## tetragonal Cu₃Pt (space group I4/mmm), (100) surface plane, 7.4 Å slab
HSE06 results
computed electronic band gap: 0.0 eV
lab value: bulk Cu3Pt (disordered fcc (A1), Fm-3m): band gap 0 eV (metallic, no gap)

## monoclinic GaPdY₂ (space group P2₁/m), point defect Va_Y⁰ (next to 4 Ga and 3 Pd), 32-atom cell, chemical potentials of the pure elements
HSE06 results
remark: doubtful: it includes the strain energy of another functional's geometry
ΔE_f: 3.0 eV

## VFe2NiPt2 (space group I4mm)
r2SCAN results
total magnetic moment per atom: 1.1 μ_B/atom

## rhombohedral Mn₁₂Ge₅ (space group R32), point defect Va_Ge⁰ (11-fold site), 34 atoms/cell
r²SCAN+rVV10 results
DOS near E_F (about ±0.4 eV): 0.653 states/eV per atom
spin polarization near the Fermi level: -46.75 %
net spin magnetization integrated over the cell: 85.5 Bohr magnetons
maximum spin magnetic moment on a single atom: 3.906 Bohr magnetons

## monoclinic Mo₃WSe₆Te₂ (space group Cm), point defect P_Se (site 1 of 3), substituted fraction x = 1/12
rVV10 results
ΔE_sub: 1.0 eV

## orthorhombic SrBaGe₃ (space group Cmcm)
optB88-vdW results
remark: doubtful: it includes the strain energy of another functional's geometry
ΔE_f: -0.7 eV per atom

## CoNi2Cu (space group R-3m), (11-20) surface, 4.9 Å film
r²SCAN+rVV10 results
total magnetic moment per atom: 0.9 μ_B/atom

## orthorhombic Zn₄La₂MgSi₃ (space group C222), point defect Sb_Si (4-fold site), substituted fraction x = 1/9
vdW-DF3-opt2 results
remark: doubtful
DOS near E_F (about ±0.4 eV): 0.366 states/eV per atom

## orthorhombic Sn₂GeSiO₈ (space group Imm2)
MACE-MPA-0+D3(BJ) (machine-learned potential) results
ΔE_f: -2.1 eV per atom

## orthorhombic ZnMg₂SSe₂ (space group Cmc2₁), (100) surface plane, 12.3 Å slab
PBEsol results
ionization potential (IP): 6.1 eV

## orthorhombic PdK₂Se₂ (space group Cmc2₁)
SCAN+rVV10 results
remark: doubtful: it includes the strain energy of another functional's geometry
ΔE_f: -1.0 eV per atom

## monoclinic In₂F₃ (space group C2/m), (110) surface plane, 8.2 Å slab
LAK results
ionization potential (IP): 5.3 eV

## Pd2AgCu5 (space group I4/mmm), neutral Ag vacancy, 32-atom cell, from the pure elements
LDA results
remark: doubtful: it includes the strain energy of another functional's geometry
ΔE_f: 1.6 eV

## rhombohedral Au₆MgBa₂Si (space group R3̄m), (101̄0) surface plane, 7.8 Å slab
PBEsol results
DOS near E_F (about ±0.2 eV): 0.352 states/eV per atom

## chalcopyrite magnesium germanium phosphide, point defect Nb_Ge, substituted fraction x = 1/8
GW (G0W0@HSE06) results
remark: doubtful
computed largest eigenvalue gap in the neighborhood of the Fermi level: 0.969 eV
lab value: undoped MgGeP2 (sphalerite, F-43m): band gap 2.0 eV

## B2 AlIr, point defect Mn_Ir, substituted fraction x = 1/16
r2SCAN results
ΔE_sub: 1.1 eV